Computed values

m-HfO2(-111) bearing 2.3 nm⁻² terminal and 2.3 nm⁻² bridging OH, then dosed with 0.8 nm⁻² HCl, recoil ejection of HfCl from the surface, kick along the outward normal to the group HfCl as a whole, which has 6 Hf-O bonds to the surface and whose Hf lies 2.41 Å below the highest atom, 1.31 nm² cell at 0 K | PBEsol on r²SCAN geometries (remark: not checked against measurements) | rigid separation energy of neutral HfCl from the surface (no atoms relaxed): 21.14 eV
amorphous phase of In-Ga-Zn-O with 5:1:6 cation stoichiometry, O atom (of a hydroxyl; neighbours In at 2.19 Å (which has 5 O), In at 2.19 Å (6 O), In at 2.25 Å (5 O); H at 0.969 Å; 0.97 Å from the defect) at interstitial H (charge +1; as a hydroxyl; nearest metals In at 2.5 Å, In at 2.6 Å, In at 2.7 Å, Ga at 2.7 Å and Zn at 3.0 Å) | r²SCAN with a full core hole (remark: such values missed their lab check; a learned potential made the glass) | oxygen K-edge absorption threshold shift ΔE relative to the same atom in the absence of the defect: 2.41 eV | O K-edge absorption centroid shift relative to the same atom without the defect: 0.91 eV